B1 PbTe, neutral missing Te atom, supercell of 32 atoms
functional: PBEsol
mean outward shift of the defect site's first shell of neighbours: -0.118 Å
largest shift of a host atom: 0.444 Å

ZrTiO4(0 0 1) surface in P2_1, no. 4, 5.1 Å thick film
functional: r2SCAN
electron affinity: 1.57 eV

Fe2CoNi in Cmcm, no. 63
functional: EAM (force field)
remark: doubtful: it relaxed to a cell whose proportions differ from the given one's by over 8%
volume: 11.5 Å³ per atom

alpha-quartz SiO2 in P3121, (0001) surface, 5.5 Å film
functional: LDA
electron affinity: 5.07 eV
experimental value: SiO2 (amorphous): electron affinity 0.9 eV (298 K)

L1₀-ordered AuAg(1 1 0) surface, 12.3 Å thick film
functional: EAM (force field)
surface energy: 1.04 J/m²

Ge15Si in Pm, neutral Ge vacancy (site 1 of 15), 32-atom cell, Si-rich
functional: PBEsol
remark: doubtful
formation energy: 2.14 eV

TiMo2NbS8 in P3m1, no. 156, Mo-site Sb (site 2 of 2), site fraction 1/6
functional: vdW-DF-cx
remark: doubtful: it includes the strain energy of another functional's geometry
substitution energy: 4.89 eV

IrPtGe2 in Pmc2_1, no. 26
functional: PBE
density of states within about 0.2 eV of the Fermi level: 0.166 states/eV per atom